Li$_4$Sr$_3$Ge$_2$N$_6$ in C2/m, P atom occupying a N lattice site (5-fold site), 1 in 18; hybrid DFT (HSE06); substitution energy: 0.3 eV
barium disilicide (BaSi$_2$) in C2/m, Ga atom occupying a Si lattice site (site 2 of 2), 1 in 16; PET-OMAD-S (machine-learned potential); substitution energy: -0.2 eV
Ga$_3$Al$_2$BAs$_6$ in P1, Cd atom occupying an Al lattice site (site 1 of 2), 1 in 4; PET-MAD-S 1.6+D3(BJ) (machine-learned potential); substitution energy: 1.5 eV
AgCu$_4$Bi in F$\bar{4}$3m, Pt atom occupying an Ag lattice site, 1 in 4; r2SCAN+rVV10+SOC (remark: doubtful); substitution energy: -0.1 eV
A15 W$_3$Si, Zn atom occupying a Si lattice site, 1 in 8; DFT (LDA) (remark: doubtful: it includes the strain energy of another functional's geometry); substitution energy: 0.7 eV
Ga$_8$Te$_2$Se$_5$S in P1, Cl atom occupying a Te lattice site (site 2 of 2), 1 in 4; SOGGA (remark: doubtful: it includes the strain energy of another functional's geometry); substitution energy: -0.2 eV
MgAg$_2$GeS$_4$ in I$\bar{4}$, Sn atom occupying a Ge lattice site, 1 in 5; DFT (r2SCAN); substitution energy: -0.1 eV
Ti3NiGe2Si2 in Pm, Ag substituting for Ni, 1 in 4; hybrid DFT (HSE06); substitution energy: 1.6 eV
TiAuAl in F$\bar{4}$3m, Pb atom occupying an Al lattice site, 1 in 8; BLYP (remark: doubtful: it includes the strain energy of another functional's geometry); substitution energy: 2.1 eV
Ca$_2$MgRuO$_6$ in C2/m, Sr atom occupying a Mg lattice site, 1 in 4; DFT (r2SCAN) (remark: doubtful); substitution energy: 1.6 eV
cesium tetraiodocadmate (Cs$_2$CdI$_4$) in P2$_1$/m, Al atom occupying a Cd lattice site, 1 in 4; hybrid DFT (HSE06); substitution energy: 1.3 eV
Ga$_3$Al$_3$PAs$_5$ in Pmm2, Hg atom occupying a Ga lattice site (next to 3 As and 1 P), 1 in 6; DFT-PBEsol (remark: doubtful); substitution energy: 1.5 eV
CaLa2Si2 in P4/mbm, Zn substituting for Si, 1 in 12; SG4; substitution energy: 1.5 eV
Fe$_{13}$Ge$_3$ in Pm$\bar{3}$m, W atom occupying a Fe lattice site (site 2 of 4), 1 in 26; MACE-MPA-0 (machine-learned potential); substitution energy: 0.2 eV
Ti$_2$Ta$_2$Ge$_3$Si$_5$ in C2, As atom occupying a Si lattice site (next to 4 Ge, 5 Si, 3 Ta and 2 Ti), 1 in 10; SevenNet-l3i5 (machine-learned potential); substitution energy: 0.2 eV
Pd2In3 in P-3m1, Mo substituting for In (11-fold site), 1 in 18; DFT-PBEsol (remark: doubtful); substitution energy: 2.7 eV
Mn$_2$Cl$_2$BrI in Cm, Ag atom occupying a Mn lattice site (next to 3 Br and 3 Cl), 1 in 8; r2SCAN+rVV10; substitution energy: 2.9 eV
Ag8As in I4/mmm, Au substituting for Ag (next to 10 Ag and 2 As), 1 in 24; rVV10 (remark: doubtful: it includes the strain energy of another functional's geometry); substitution energy: -0.1 eV
MgCdSSe in P3m1, As atom occupying a S lattice site (site 3 of 3), 1 in 9; hybrid DFT (HSE06); substitution energy: 3.1 eV
Sn$_3$Si$_5$ in I$\bar{4}$2m, In atom occupying a Sn lattice site (site 2 of 2), 1 in 15; DFT (LDA) (remark: doubtful); substitution energy: 0.5 eV
Cu3Au-type PtCu$_3$, Nb atom occupying a Pt lattice site, 1 in 8; SCAN+rVV10 (remark: doubtful: it includes the strain energy of another functional's geometry); substitution energy: 1.5 eV
Cd10SSe5Te4 in P1, I substituting for Te (site 1 of 4), 1 in 8; PBEsol+D3 (remark: doubtful: it includes the strain energy of another functional's geometry); substitution energy: -0.1 eV
In3GaSe4 in R3m, Br substituting for Se (site 3 of 4), 1 in 16; rVV10; substitution energy: 0.3 eV
SnGe$_3$ in Cm, Si atom occupying a Ge lattice site (site 4 of 12), 1 in 36; DFT (r2SCAN); substitution energy: 0.1 eV